r²SCAN predicts that CaFe2Si2 (I4/mmm) has a maximum local magnetic moment of 2.35 μB, a saturation magnetisation μ_0M_s of 0.00 T, an absolute spin polarisation at the Fermi level of 0.00 % and an energetic preference for ferromagnetism over the lowest-lying alternative ordering of -7 meV per magnetic atom.